Simulation summary

Crystal; Space group; System; Theory; Remark; Result
initially bare wurtzite ZnO(10-10), after adsorbing 6.0 HF per nm²; -; 1.34 nm² cell; r²SCAN+rVV10; "a rebuilt layer, which a real surface needn't reach; from a provisional projection"; "⟨ICOHP⟩ of F–Zn bonds, added F bound to 1 Zn -1.83 eV; avg. F-Zn bond order from ICOBI, added F on 1 Zn 0.21"
AlN; -; Pᵢ; DD-RSH-CAM; -; "closest phosphorus–nitrogen distance, charge state +5 1.65 Å; closest phosphorus–nitrogen distance, charge state +3 1.71 Å; closest phosphorus–nitrogen distance, charge state +1 1.72 Å; closest phosphorus–nitrogen distance, charge state 0 1.64 Å; closest phosphorus–nitrogen distance, charge state -1 1.71 Å"
the gas-phase dissociative ionization e⁻ + (CF3)2CHOH → CF3CHOH⁺ + CF3 + 2 e⁻; -; parent molecule: hexafluoroisopropanol; B2GP-PLYP-D3(BJ)//ωB97X-D3(BJ); this method's mean absolute error is over its lab check's limit; thermochemical threshold at 0 K 11.90 eV
OH-terminated α-cristobalite SiO₂(101), 4.9 single SiOH/nm²; -; "reaction O-Si(nPr)Cl2* + H2O + H2O → O-Si(nPr)Cl(OH)* + HCl + H2O (co-reactant's ligand exchange; following O-H* + Si(nPr)Cl3 → O-Si(nPr)Cl2* + HCl; the grafted Si is bonded to one O of the surface), 1.63 nm² cell"; transition-state theory on rev-vdW-DF2//r²SCAN+rVV10; "r2SCAN+rVV10 missed its lab check on barriers; a higher saddle may lie on the way; a lower path may exist"; "log10 of the rate coefficient in s⁻¹ for crossing the barrier out of the adsorbed state at 100 °C 1.2; log10 of the rate coefficient in s⁻¹ for crossing the barrier out of the adsorbed state at 200 °C 3.8; log10 of the rate coefficient in s⁻¹ for crossing the barrier out of the adsorbed state at 300 °C 5.5; log10 of the rate coefficient in s⁻¹ for crossing the barrier out of the adsorbed state at 400 °C 6.8"
reaction Ru(acac)2(CO)2(g) + 2 CH3CH2OH(g) → Ru(s) + 2 CH3CHO(g) + 9/2 C2H4(g) + 3 CO2(g); -; acac: acetylacetonate; CCSD(T) with measured sublimation enthalpies; -; ΔH_rxn(298 K) 3.03 eV
polar Pca2₁ phase of ZrO₂ with 12.5 cat.% Ce; -; (001) film at 0% biaxial strain, one quasi-random Zr28Ce4O64 cell; r²SCAN+rVV10; -; "average Bader charge per Ce atom 2.41 e; average Bader charge per Zr atom 2.69 e; average Bader charge per O atom -1.33 e"
atomistic model 2 of SiO₂ on the (001) surface of silicon; -; "Si atom (bonded to 3 O at 1.62 to 1.64 Å and 1 Si at 2.53 Å; 1.2 Å from the defect's centre; 3.2 Å into the amorphous SiO2 from the interface) at an O vacancy (charge 0; 2.5 Å into the amorphous SiO2 from the interface) in a stack"; PBEsol ΔSCF on HSE06 geometries; "atoms' shifts narrowly missed their lab check; one small model of the interface; the frozen core made Si's shifts 12% too large in test molecules; includes this model's interface dipole"; "Si 2p core-level shift relative to the mean binding energy inside defect-free Si 3.11 eV; initial-state contribution to the Si 2p core-level shift relative to the mean line position inside the defect-free Si 1.39 eV; final-state contribution to the Si 2p core-level shift relative to the mean line inside defect-free Si 1.72 eV"
gas-phase dissociation GeMe(NH2) → GeMe + NH2; -; -; ωB97M-V//ωB97X-D3(BJ); not checked against measurements; energy required to break the bond at T = 0 K 3.76 eV
polar orthorhombic (Pca21) Hf₀.₅Zr₀.₅O₂ with Mg on 6.25% of the cation sites and compensating vacancies on 3.12% of the O sites; -; (001) film at +2% biaxial strain, one quasi-random Hf15Zr15Mg2O62 cell; r²SCAN; not checked against measurements; "one third of the trace of the static dielectric tensor at fixed strain 26.0; static dielectric constant perpendicular to the film plane at constant strain 28.1; average high-frequency dielectric constant ε∞ 4.71; ε11^S (static, a = long axis) 21.3; constant-strain static dielectric constant, b-axis component 28.7; εc at fixed strain (static, polar axis) 28.1"
reactant complex of the gas-phase oxidative addition Rh(EtCp) + SiH2Cl2 → Rh(SiH2Cl)(EtCp)Cl; -; triplet; PBE0-D3(BJ)//ωB97X-D3(BJ); not checked against measurements; ΔH_298 with respect to the isolated reactants -149.7 kJ mol⁻¹
the reaction AlFI* → AlI* + F* on Al/Ir-terminated IrAl(110); -; -; RPBE//rev-vdW-DF2; -; ETS − EIS, with the adsorbed reactant as initial state 1.01 eV
amorphous mixed oxide of indium, gallium and zinc in the atomic proportions 3:1:2; -; "O atom (bonded to 2 In and 1 Ga; 3.57 Å from the defect) at interstitial H (charge -1; as a hydroxyl; nearest metals Ga at 2.5 Å, In at 2.8 Å, Zn at 2.8 Å, Zn at 3.2 Å and Ga at 3.3 Å)"; HSE06 on r²SCAN geometries; "such values missed their lab check; a learned potential made the glass; it may ionize in a larger cell; metals trap two of the electrons, and in HSE06 such forms are almost never as stable as charge +1"; C_Q(¹⁷O) 4.23 MHz
bare WC(0001), ending in W; -; "MoCl5 adsorbed on a full inhibitor layer of aniline (bound by aniline → C6H6N* + ½ H2; 3.4 per nm²), less one molecule per cell,, 0.88 nm² cell"; transition-state theory on rev-vdW-DF2//r²SCAN+rVV10; "not checked against measurements; with estimated vibrations"; "activation energy of non-dissociative desorption at 400 °C (Arrhenius) 3.33 eV; log10(k_des/s⁻¹) for molecular desorption at 250 °C -13.1; log10(k_des/s⁻¹) for molecular desorption at 400 °C -5.9; log10(k_des/s⁻¹) for molecular desorption at 550 °C -1.4"
otherwise H-covered Ge(001)-2×1; -; "reaction Cl* + H* → HCl(g) (recombinative desorption; both atoms leave one Ge atom) with both atoms from the first of two neighbouring top atoms that aren't dimerised (GeH-Cl and SnH-H), 2.56 nm² cell"; transition-state theory on ωB97M-V//r²SCAN+rVV10; r2SCAN+rVV10 missed its lab check on barriers; "log10 of the rate constant in s⁻¹ at 300 °C -5.1; log10 of the rate constant in s⁻¹ at 400 °C -2.3; log10 of the rate constant in s⁻¹ at 500 °C -0.2"
gas-phase dissociative electron attachment e⁻ + GeHMe → GeH⁻ + CH3; -; -; CCSD(T)//ωB97X-D3(BJ); not checked against measurements; thermochemical threshold at 0 K 1.52 eV
CH₃NH₂(ads) → CH₂NH₂(ads) + H(ads) on Si-terminated NbSi₂(10-12); -; -; r²SCAN+rVV10//rev-vdW-DF2; "the same calculation in rev-vdW-DF2 missed its lab check; the surface itself rearranges"; ETS − EIS, with the adsorbed reactant as initial state 1.52 eV
slab model of the tetragonal HfO₂ (110) surface (P42/nmc, free-standing, 6 cation layers); -; indexed on a 3.6 × 3.6 × 5.2 Å cell, with 2 × (O replaced by NH) on each face per 26 Å² cell; HSE06 on r²SCAN+rVV10 geometries; not checked against measurements; parent-crystal ΔE vs. bulk monoclinic (P21/c) 154.7 meV per cation
a-InGaZnO₄ (low density, 5.53 g/cc); -; "O atom (bonded to 1 In, 1 Ga and 2 Zn; 2.77 Å from the defect) at interstitial H (charge -1; as a hydroxyl; nearest metals Zn at 2.4 Å, Zn at 2.6 Å, In at 2.8 Å, Zn at 3.2 Å and In at 3.3 Å)"; r²SCAN; "not checked against measurements; a learned potential made the glass; metals trap two of the electrons, and in HSE06 such forms are almost never as stable as charge +1; without the cell's charged background, about 0.2 eV higher per unit of positive charge; with the core hole its sign may differ"; "initial-state O 1s core-level shift (CLS) from the mean O binding energy in the defect-free film 0.12 eV; O 1s binding energy shift without final-state effects, relative to the same atom in the absence of the defect 0.20 eV"
gas-phase electron-impact dissociative ionization e + AgCl(CO) → AgCl⁺ + CO + 2e; -; -; ωB97M-V//ωB97X-D3(BJ); not checked against measurements; thermochemical threshold at 0 K 10.82 eV
CrOI₂ + O⁻ channel of DEA to gaseous CrO₂I₂; -; -; B2GP-PLYP-D3(BJ)//ωB97X-D3(BJ); "not checked against measurements; the double hybrid and the other functionals disagree; spin-contaminated"; thermochemical threshold at 0 K 4.80 eV
wurtzite BeO; P63mc; interstitial H, in the lowest form on its migration path; r²SCAN; not checked against measurements; "trace of the relaxation volume tensor for q = -1, EF at the VBM 6.6 Å^3; Ω_rel for q = -1 with EF at the conduction-band minimum -1.3 Å^3"
3C-SiC; F-43m; Pd_C; r²SCAN; -; "Bader charge of the Pd atom in charge state +2 -1.42 e; Bader charge of the Pd atom in charge state +1 -1.39 e; Bader charge of the Pd atom in charge state 0 -1.38 e"
gas-phase reaction [SrCl2]2 → 2 SrCl2; -; -; a collision-limit estimate on ωB97M-V//PBE0-D3(BJ); not checked against measurements; "upper-limit estimate of log10(k∞ / s⁻¹) at T = 200 °C -7.5; upper-limit estimate of log10(k∞ / s⁻¹) at T = 300 °C -3.0; upper-limit estimate of log10(k∞ / s⁻¹) at T = 400 °C 0.2"
gas-phase reaction Si(iBu)(OMe)3 → Si(OMe)3 + iBu; -; -; r²SCAN-D4//PBE0-D3(BJ); -; enthalpy of bond dissociation at 298 K 357.4 kJ mol⁻¹